First-principles data

Crystal; Space group; measured; Functional; Result
orthorhombic FeAl₂TeO₈; Cmmm; -; r²SCAN+U; largest spin moment within a sphere 1.76 μB
tetragonal Cs₂V₄O₉; I-42d; -; r²SCAN+U; largest spin moment within a sphere 0.68 μB
tetragonal CsRbNpO₄; I4mm; -; r²SCAN+U; largest spin moment within a sphere 0.95 μB
MnFe2Ge3; Cmmm; -; r2SCAN; largest spin moment within a sphere 2.52 μB
tetragonal NaFeO₂; P4₁2₁2; NaFeO2 (β, Pna21): ordered moment 4.2 μB (for Fe, 290 K); r²SCAN+U; "largest spin moment within a sphere 3.70 μB; mean spin splitting in the top 1 eV of filled states 0.026 eV; mean spin splitting in the bottom 1 eV of empty states 0.010 eV; best other order less best altermagnet 65 meV per magnetic atom"
CuUBr6; C2; -; r²SCAN+U+rVV10; largest spin moment within a sphere 1.21 μB
monoclinic Tl₃CeY₂Te₆; C2/m; -; r²SCAN+rVV10; largest spin moment within a sphere 1.05 μB
triclinic LaMnGeO₅; P-1; -; r²SCAN+U; largest spin moment within a sphere 3.32 μB